Q: What does DFT-HSE06 give for interstitial hydrogen segregated at the NiGe(001)/Ge(001) interface (sheet concentration of 1.03×10¹⁴ atoms/cm²) (remark: the Fermi level reaches a band edge; an idealized interface; the same calculation in r2SCAN failed its lab check)?
A: The Schottky barrier height for electrons is 0.72 eV and the Φ_Bp is 0.02 eV.

Task: estimate the r2SCAN with HSE06 band edges result for a MoP/H-terminated diamond(111) Schottky junction (remark: this method failed its lab check).
Answer: electron injection barrier 4.77 eV and hole injection barrier 0.53 eV

Task: estimate the r2SCAN with HSE06 band edges result for a Ru2B3/CdSe(000-1) Schottky junction (remark: this method failed its lab check).
Answer: electron injection barrier -0.06 eV and hole injection barrier 1.48 eV

Q: What does r2SCAN with HSE06 band edges give for a CuAl2/CdS(10-10) Schottky junction (remark: this method failed its lab check)?
A: The electron injection barrier is 0.01 eV and the hole injection barrier is 2.16 eV.

Task: estimate the r2SCAN+rVV10 with HSE06 band edges result for the orthorhombic Pt2Ge3(100)/tetragonal NaMgAs(101) interface (remark: this method failed a lab check: a barrier's change between two metals on one substrate).
Answer: electron injection barrier 0.81 eV and hole injection barrier 0.94 eV

Q: What does r2SCAN+rVV10 with HSE06 band edges give for the CsCl-type NdZn(100)/monoclinic HfZrO4(001) [ferroelectric hafnia (100)] interface (remark: this method failed a lab check: a barrier's change between two metals on one substrate; 4f levels left out)?
A: The electron injection barrier is 1.29 eV and the hole injection barrier is 4.43 eV.

Task: estimate the r2SCAN with HSE06 band edges result for an ErS/β-Ga2O3(001) Schottky junction (remark: this method failed its lab check; 4f levels left out).
Answer: electron injection barrier -0.07 eV and hole injection barrier 4.25 eV

Q: What does r2SCAN+rVV10 with HSE06 band edges give for the cubic CoSi(100)/tetragonal SrTiN2(001) interface (remark: this method failed a lab check: a barrier's change between two metals on one substrate)?
A: The electron injection barrier is 0.69 eV and the hole injection barrier is 1.22 eV.

Task: estimate the DFT-r2SCAN result for the C49-TiSi2(131)/Si(111) contact (remark: an idealized interface; this method failed its lab check).
Answer: Schottky barrier height for electrons 0.68 eV and Φ_Bp 0.10 eV

Q: What does r2SCAN with HSE06 band edges give for a Zr3Ir/4H-SiC(0001) Schottky junction (remark: this method failed its lab check)?
A: The electron injection barrier is 0.85 eV and the hole injection barrier is 2.29 eV.

Task: estimate the r2SCAN with HSE06 band edges result for Mo on BAs(110) (remark: this method failed a lab check: a barrier's change between two contacts on one III–V crystal; this method failed a lab check: a barrier's change between two nitrides or other such compounds on Si or Ge).
Answer: electron injection barrier 1.37 eV and hole injection barrier 0.40 eV

Task: estimate the r2SCAN with HSE06 band edges result for a WSi2/AlGaN2(0001) Schottky junction (remark: this method failed its lab check).
Answer: electron injection barrier 1.93 eV and hole injection barrier 2.25 eV

Q: What does r2SCAN+rVV10 with HSE06 band edges give for the B2 ErMg(110)/tetragonal CdZnTe2(100) [zincblende (110)] interface (remark: this method failed a lab check: a barrier's change between two metals on one substrate; 4f levels left out)?
A: The electron injection barrier is 0.34 eV and the hole injection barrier is 1.19 eV.

Task: estimate the r2SCAN with HSE06 band edges result for a NiSi2/BAs(001) Schottky junction (remark: this method failed a lab check: a barrier's change between two contacts on one III–V crystal; this method failed a lab check: a barrier's change between two nitrides or other such compounds on Si or Ge).
Answer: electron injection barrier 1.40 eV and hole injection barrier 0.36 eV

Task: estimate the r2SCAN with HSE06 band edges result for a Hf2Ga3/Si(100) Schottky junction (remark: this method failed its lab check).
Answer: electron injection barrier 0.32 eV and hole injection barrier 0.80 eV

Task: estimate the DFT-r2SCAN result for nitrogen substituting for oxygen at the Au(001)/β-Ga2O3(100) interface (sheet concentration of 2.83×10¹⁴ atoms/cm²) (remark: an idealized interface; this method failed its lab check on Si and Ge).
Answer: Schottky barrier height for electrons 0.67 eV and Φ_Bp 2.36 eV

Q: What does r2SCAN+rVV10 with HSE06 band edges give for Pd(001)/Y2SiO5(001)?
A: The electron injection barrier is 3.80 eV.

Q: What does r2SCAN with hybrid band edges give for the Ba0.2Mg0.8O–Ge interface (remark: a learned potential made the glass; this method failed its lab check)?
A: The conduction band offset (CBO, barrier for electrons) is 2.576 eV and the valence band offset (VBO, barrier for holes) is 2.198 eV.

Task: estimate the r2SCAN with HSE06 band edges result for a Bi/H-terminated diamond(111) Schottky junction (remark: this method failed its lab check).
Answer: electron injection barrier 4.79 eV and hole injection barrier 0.51 eV

Task: estimate the r2SCAN+rVV10 with HSE06 band edges result for the cubic HoTe(100)/monoclinic V2O5(001) interface (remark: this method failed a lab check: a barrier's change between two metals on one substrate; 4f levels left out).
Answer: electron injection barrier 0.28 eV and hole injection barrier 2.55 eV

Q: What does r2SCAN with HSE06 band edges give for an Yb3Si5/Ge(111) Schottky junction?
A: The electron injection barrier is 0.46 eV and the hole injection barrier is 0.20 eV.

Task: estimate the r2SCAN+rVV10 with HSE06 band edges result for Mo(110)/Si2N2O(010).
Answer: electron injection barrier 3.91 eV

Q: What does r2SCAN+rVV10 with HSE06 band edges give for the Heusler Co2FeSi(110)/cubic CoAl2O4(110) interface (remark: this method failed a lab check: a barrier's change between two metals on one substrate)?
A: The electron injection barrier is 2.80 eV and the hole injection barrier is 2.28 eV.

Q: What does r2SCAN with HSE06 band edges give for a LaNi3/Ge(111) Schottky junction (remark: this method failed its lab check)?
A: The electron injection barrier is 0.56 eV and the hole injection barrier is 0.09 eV.

Q: What does r2SCAN with HSE06 band edges give for ZrMo2 on c-BN(110) (remark: this method failed its lab check)?
A: The electron injection barrier is 3.11 eV and the hole injection barrier is 2.68 eV.

Task: estimate the r2SCAN+rVV10 with HSE06 band edges result for the orthorhombic Zr3AlN(001)/orthorhombic Ge2ON2(100) interface (remark: this method failed a lab check: a barrier's change between two metals on one substrate).
Answer: electron injection barrier 1.18 eV and hole injection barrier 3.28 eV

Task: estimate the r2SCAN+rVV10 with HSE06 band edges result for the cubic HoTl(110)/cubic InAs(110) interface (remark: this method failed a lab check: a barrier's change between two metals on one substrate; 4f levels left out).
Answer: electron injection barrier -0.51 eV and hole injection barrier 0.80 eV

Q: What does r2SCAN+rVV10 with HSE06 band edges give for the orthorhombic Cu3Sn(100)/apatite Ca5P3O12F(10-11) interface (remark: this method failed a lab check: a barrier's change between two metals on one substrate)?
A: The electron injection barrier is 3.74 eV and the hole injection barrier is 3.80 eV.

Task: estimate the r2SCAN with HSE06 band edges result for a Re/SiGe(110) Schottky junction.
Answer: electron injection barrier 0.60 eV and hole injection barrier 0.44 eV

Task: estimate the r2SCAN+rVV10 with HSE06 band edges result for the orthorhombic TiSi(001)/monoclinic Ga2Se3(010) interface (remark: this method failed a lab check: a barrier's change between two metals on one substrate).
Answer: electron injection barrier 0.68 eV and hole injection barrier 1.38 eV

Q: What does r2SCAN+rVV10 with HSE06 band edges give for Cu3Au(111) on ZrO2(001) (baddeleyite structure)?
A: The electron injection barrier is 1.43 eV.

Task: estimate the r2SCAN with HSE06 band edges result for Hf2Si on Si(110), with segregated Mo (remark: this method failed its lab check).
Answer: electron injection barrier 0.44 eV and hole injection barrier 0.68 eV